Calculated properties

* orthorhombic Ca2Zn2PS2Cl (Imm2): SevenNet-0 (machine-learned potential) (remark: doubtful: the cell and its end members may not have kept one structure) enthalpy of mixing ΔH_mix from the I4/mmm end members Ca4PS2Cl and Zn4PS2Cl -2.444 meV/atom